DFT results

transition-state theory on HSE06-D3(BJ)//r2SCAN+rVV10 gives the reaction [CH3O3S]* + Hf(NMe2)4 → NMe2* + [CH3O3S]Hf(NMe2)3 (Hf(NMe2)4 = tetrakis(dimethylamido)hafnium) at a full inhibitor layer of methanesulfonic acid (bound by MeSO3H + OH* → CH3SO3* + H2O; 3.4 per nm²), less one molecule per cell, on a-SiO<sub>2</sub> slab with 4.1 surface OH per nm² (1.45 nm² cell, gas at 10 Pa) (remark: not checked against measurements; a higher saddle may lie on the way; an unconfirmed saddle; one patch of a glass that a learned potential made; the separated products may be too high; the slab has a lower form; with estimated vibrations) a log10 of the net turnover frequency in s⁻¹ at 150 °C, neglecting competing reactions of -0.2, a log10 of the net turnover frequency in s⁻¹ at 250 °C, neglecting competing reactions of -1.0 and a log10 of the net turnover frequency in s⁻¹ at 350 °C, neglecting competing reactions of -1.6. transition-state theory on r2SCAN+rVV10 predicts that the reaction Hf(NMe2)4 → Hf(NMe2)3* + NMe2* (Hf(NMe2)4 = tetrakis(dimethylamido)hafnium) at a full inhibitor layer of bis(dimethylamino)dimethylsilane (bound by SiMe2(NMe2)2 → SiC6H17N2* + ½ H2; 2.0 per nm²) on bare Mo(110) slab (1.54 nm² cell, gas at 10 Pa) (remark: not checked against measurements; from a constrained structure, not a true saddle; the final products' energy is unknown; the inhibitors move aside, over an unknown barrier; with estimated vibrations) has a log10 of the net turnover frequency in s⁻¹ at 150 °C, neglecting competing reactions of -43.6, a log10 of the net turnover frequency in s⁻¹ at 250 °C, neglecting competing reactions of -36.4 and a log10 of the net turnover frequency in s⁻¹ at 350 °C, neglecting competing reactions of -31.6. transition-state theory on optB88-vdW//r2SCAN+rVV10 predicts that the reaction C6H13S* → C6H12 + SH* at a full inhibitor layer of hexanethiol (bound by HexSH → C6H13S* + ½ H2; 5.7 per nm²) on bare Ru(0001) slab (1.57 nm² cell) (remark: r2SCAN+rVV10 missed its lab check on layers' densities and losses; a lower path may exist; other bonds change too; the loss may only thin the layer; with estimated vibrations) has a log10 of the net turnover frequency in s⁻¹ at 150 °C, neglecting competing reactions of -5.9, a log10 of the net turnover frequency in s⁻¹ at 250 °C, neglecting competing reactions of -2.0, a log10 of the net turnover frequency in s⁻¹ at 350 °C, neglecting competing reactions of 0.5 and a log10 of the net turnover frequency in s⁻¹ at 450 °C, neglecting competing reactions of 2.3. transition-state theory on rev-vdW-DF2//r2SCAN+rVV10 gives the reaction O-H* + HfCp(NMe2)3 → O-Hf(C5H5)(NMe2)2* + HNMe2 (HfCp(NMe2)3 = (cyclopentadienyl)tris(dimethylamido)hafnium) at a full inhibitor layer of 3-hexyne (bound by hexyne + H* → C6H11*; 2.5 per nm²), less one molecule per cell, on a-HfO<sub>2</sub> slab with 6.7 surface OH per nm² (1.19 nm² cell, gas at 10 Pa) (remark: not checked against measurements; a spectator ligand has slipped on or left its metal; includes a rearrangement of the surface; one patch of a glass that a learned potential made; with estimated vibrations) a log10 of the net turnover frequency in s⁻¹ at 150 °C, neglecting competing reactions of -2.1, a log10 of the net turnover frequency in s⁻¹ at 250 °C, neglecting competing reactions of -3.0 and a log10 of the net turnover frequency in s⁻¹ at 350 °C, neglecting competing reactions of -3.7. transition-state theory on optB88-vdW//r2SCAN+rVV10 predicts that the reaction [C2F3O2]* + Mo(CO)6 → [C2F3O2]Mo(CO)5* + CO at a full inhibitor layer of CF3COOH (bound by CF3COOH + NH2* → C2O2F3* + NH3; 3.4 per nm²), less one molecule per cell, on a-Si<sub>3</sub>N<sub>4</sub> with an areal density of 4.3 per nm² for NH<sub>2</sub> and 4.3 per nm² for NH (1.16 nm² cell, gas at 10 Pa) (remark: not checked against measurements; its edge-sharing tetrahedra may be unusually reactive; one patch of a glass that a learned potential made; the slab has a lower form; with estimated vibrations) has a log10 of the net turnover frequency in s⁻¹ at 150 °C, neglecting competing reactions of -8.1, a log10 of the net turnover frequency in s⁻¹ at 250 °C, neglecting competing reactions of -6.5 and a log10 of the net turnover frequency in s⁻¹ at 350 °C, neglecting competing reactions of -5.4. transition-state theory on optB88-vdW//r2SCAN+rVV10 gives the reaction [C5H7O2]* + Mo(C6H6)2 → [C5H7O2]Mo(C6H6)* + C6H6 at a full inhibitor layer of acetylacetone (enol) (bound by Hacac + OH* → C5H7O2* + H2O; 3.6 per nm²) on amorphous Al2O3 with 7.2 OH per nm² (1.11 nm² cell, gas at 10 Pa) (remark: not checked against measurements; a structure isn't fully relaxed; from a constrained structure, not a true saddle; one patch of a glass that a learned potential made; the slab has a lower form; the top may be a constrained point on the way into the layer; the true top may be higher; with estimated vibrations) a log10 of the net turnover frequency in s⁻¹ at 150 °C, neglecting competing reactions of -10.6, a log10 of the net turnover frequency in s⁻¹ at 250 °C, neglecting competing reactions of -8.4 and a log10 of the net turnover frequency in s⁻¹ at 350 °C, neglecting competing reactions of -6.9. transition-state theory on HSE06-D3(BJ)//r2SCAN+rVV10 gives the reaction Ru(tmm)(CO)3 → Ru(tmm)(CO)2* + CO (Ru(tmm)(CO)3 = tricarbonyl(trimethylenemethane)ruthenium) on amorphous Ta2O5 with 4.7 OH per nm² (1.27 nm² cell, gas at 10 Pa) (remark: r2SCAN+rVV10 missed its lab check on sticking probabilities; one patch of a glass that a learned potential made; the slab has a lower form) a log10 of the net turnover frequency in s⁻¹ at 150 °C, neglecting competing reactions of -9.2, a log10 of the net turnover frequency in s⁻¹ at 250 °C, neglecting competing reactions of -7.6, a log10 of the net turnover frequency in s⁻¹ at 350 °C, neglecting competing reactions of -6.5 and a log10 of the net turnover frequency in s⁻¹ at 450 °C, neglecting competing reactions of -5.7. transition-state theory on rev-vdW-DF2//r2SCAN+rVV10 gives the reaction MoCl5 → MoCl4* + Cl* at a full inhibitor layer of diethyl sulfide (bound by Et2S → C2H5S* + C2H5*; 2.7 per nm²), less one molecule per cell, on bare W(110) slab (1.48 nm² cell, gas at 10 Pa) (remark: not checked against measurements; no saddle was found; the inhibitors move aside, over an unknown barrier; the product can fall back, so it assumes a further step that takes 1 s; the products lie above the transition state; with estimated vibrations) a log10 of the net turnover frequency in s⁻¹ at 250 °C, neglecting competing reactions of -3.9, a log10 of the net turnover frequency in s⁻¹ at 400 °C, neglecting competing reactions of -3.0 and a log10 of the net turnover frequency in s⁻¹ at 550 °C, neglecting competing reactions of -2.5. transition-state theory on optB88-vdW//r2SCAN+rVV10 predicts that the reaction C5H9O2* + H2O → tBuCOOH + OH* at a full inhibitor layer of pivalic acid (bound by tBuCOOH → C5H9O2* + ½ H2; 3.4 per nm²) on bare Cu(111) (1.48 nm² cell, gas at 10 Pa) (remark: r2SCAN+rVV10 missed its lab check on layers' densities and losses; a higher saddle may lie on the way) has a log10 of the net turnover frequency in s⁻¹ at 150 °C, neglecting competing reactions of -2.6, a log10 of the net turnover frequency in s⁻¹ at 250 °C, neglecting competing reactions of -0.9, a log10 of the net turnover frequency in s⁻¹ at 350 °C, neglecting competing reactions of 0.3 and a log10 of the net turnover frequency in s⁻¹ at 450 °C, neglecting competing reactions of 1.1.